Calculated properties

formula	symmetry	functional	result
tetragonal Cd4 Li1 Rh3	I4/mmm	r2SCAN	imaginary part of the dielectric constant due to interband transitions at 3 eV 8.7; imaginary part of the dielectric constant due to interband transitions at 5 eV 5.1
monoclinic C<sub>3</sub>H<sub>5</sub>N<sub>5</sub>O<sub>3</sub>Zn	Cc	r2SCAN+rVV10	elastic constant C<sub>44</sub> 12.9 GPa; elastic constant C<sub>55</sub> 8.3 GPa; elastic constant C<sub>66</sub> 27.2 GPa; elastic constant C<sub>15</sub> 11.8 GPa; elastic constant C<sub>25</sub> 1.0 GPa; elastic constant C<sub>35</sub> 6.1 GPa
tetragonal Ga1 Zn2 Zr1	P4/mmm	r2SCAN	bulk modulus 112 GPa
monoclinic Na2 P2 S6	P2<sub>1</sub>/m	r2SCAN	rigidity modulus 5.4 GPa; Young's modulus E 14.3 GPa; ν 0.32; volumetric mass density 2.07 g cm⁻³; bulk modulus under hydrostatic loading 12.8 GPa; A^U 4.6
orthorhombic Ag2 Se3 Si1	Cmc2<sub>1</sub>	r2SCAN+rVV10	bulk modulus 47 GPa
SrLaPd2Sb2	P-3m1	r2SCAN+rVV10	bare Drude plasma energy 3.41 eV; minimum unscreened plasma energy over polarizations 0.52 eV; lowest plasmon energy 12.42 eV; solar absorptivity of the opaque material 54 %; fraction of daylight transmitted by a 10-nm-thick film 38 %; energy width ΔE of the hyperbolic window 0.15 eV
La2RuZn16	R3m	r2SCAN	worst-axis ρ<sub>0λ</sub> 25.1 ×10⁻¹⁶ Ω m²
orthorhombic O23 Rb6 Si10	Amm2	r2SCAN shifted to the HSE06 gap	refractive index n<sub>a</sub> at 589 nm 1.54; real part of the refractive index for E ∥ b at 589 nm 1.55; c-axis refractive index at 589 nm 1.55